Calculated properties

compound  space group  case  theory  remark  result
Rh  Fm-3m  brittle cleavage along a (111) sheet of Te solutes occupying Rh lattice sites, tellurium sheet concentration 4.0/nm², equivalent to 1 in every 4 primitive planar cells, neutral supercell, split at an interlayer distance of 2.19 Å  RPBE on rescaled r2SCAN geometries  not checked against measurements  relaxed work of separation (both faces together) 2.56 J/m²
Mo  Im-3m  cleavage through a sheet of Ca on Mo sites in the (100) plane, 2.52 Ca per nm² or 1 per 4 primitive cells of the plane, neutral cell, cut between atomic planes 1.58 Å apart  DFT (r2SCAN)  not checked against measurements; r2SCAN probably overstates the clean faces' magnetism  relaxed work of separation (both faces together) 4.96 J/m²
InP  F-43m  cleavage on the (100) plane, with a stepped cut in a cell of 5.91 × 5.91 Å  DFT (r2SCAN)  not checked against measurements; the clean faces are a reconstruction, which may need heat to form; may depend on the slab's thickness  relaxed work of separation (both faces together, for the lowest structure found in r2SCAN) 1.924 J/m²
RuO<sub>2</sub> (ruthenium oxide)  P4<sub>2</sub>/mnm  cleavage along the (101) plane, rutile-type, interlayer spacing 0.99 Å at the cleavage plane, O as the top layer of each surface  r2SCAN+rVV10 on r2SCAN geometries  not checked against measurements  relaxed work of separation (both faces together, in the 1×1 cell) 3.63 J/m²
Au-Sn compound AuSn  P6<sub>3</sub>/mmc  cleavage along the (10-10) plane, NiAs-type structure, cut between atomic planes 1.26 Å apart, with Sn outermost on both sides, reconstructed in a cell of 4.36 × 11.21 Å  r2SCAN+rVV10 on r2SCAN geometries  not checked against measurements  relaxed work of separation (both faces together, for the lowest structure found in r2SCAN) 1.623 J/m²
Cd  P6<sub>3</sub>/mmc  cleavage along the (10-10) plane, fracture between adjacent planes of atoms initially 1.71 Å apart  r2SCAN+rVV10 on r2SCAN geometries  not checked against measurements; may depend on the slab's thickness  relaxed work of separation (both faces together, in the 1×1 cell) 1.63 J/m²
Fe  Im-3m  cleavage along a (110) plane decorated with H interstitials, hydrogen sheet concentration 4.55/nm², equivalent to 1 in every 4 primitive planar cells, neutral supercell, split at an interlayer distance of 1.97 Å  DFT-PBEsol  not checked against measurements  relaxed work of separation (both faces together) 5.11 J/m²
Mg  P6<sub>3</sub>/mmc  cleavage along the (0001) plane, fracture between adjacent planes of atoms initially 2.57 Å apart  r2SCAN+rVV10 on r2SCAN geometries  not checked against measurements  relaxed work of separation (both faces together, in the 1×1 cell) 1.382 J/m²; rigid work of separation (both faces together, unrelaxed) 1.385 J/m²; peak traction (in rigid separation, estimated at r2SCAN's peak opening) 7.95 GPa
Ni-Al compound Ni<sub>2</sub>Al<sub>3</sub>  P-3m1  cleavage along the (11-20) plane, D513, separation between layers spaced 2.00 Å, each face exposing Ni and Al  r2SCAN+rVV10 on r2SCAN geometries  not checked against measurements  relaxed work of separation (both faces together, in the 1×1 cell) 4.19 J/m²; rigid work of separation (both faces together, unrelaxed) 4.27 J/m²; peak traction (in rigid separation, estimated at r2SCAN's peak opening) 27.3 GPa
Cu3Pt  Pm-3m  cleavage on the (111) plane, L12 structure, cut between atomic planes 2.13 Å apart, with Cu and Pt outermost on both sides  DFT (r2SCAN)  not checked against measurements  relaxed work of separation (both faces together, in the 1×1 cell) 3.21 J/m²; rigid work of separation (both faces together, unrelaxed) 3.23 J/m²; peak traction (in rigid separation) 23.8 GPa; opening at the peak traction 0.45 Å; rigid work of separation per broken bond 0.39 eV
IrO<sub>2</sub> (iridium oxide)  P4<sub>2</sub>/mnm  cleavage along the (100) plane, rutile-type, interlayer spacing 0.53 Å at the cleavage plane, O as the top layer of each surface  r2SCAN+rVV10 on r2SCAN geometries  not checked against measurements; r2SCAN probably overstates the clean faces' magnetism  relaxed work of separation (both faces together, in the 1×1 cell) 5.29 J/m²; rigid work of separation (both faces together, unrelaxed) 5.63 J/m²; peak traction (in rigid separation, estimated at r2SCAN's peak opening) 44.9 GPa
Y  P6<sub>3</sub>/mmc  cleavage along the (0001) plane, fracture between adjacent planes of atoms initially 2.85 Å apart  RPBE on rescaled r2SCAN geometries  not checked against measurements  relaxed work of separation (both faces together, in the 1×1 cell) 1.866 J/m²; rigid work of separation (both faces together, unrelaxed) 1.879 J/m²; peak traction (in rigid separation, estimated at r2SCAN's peak opening) 7.12 GPa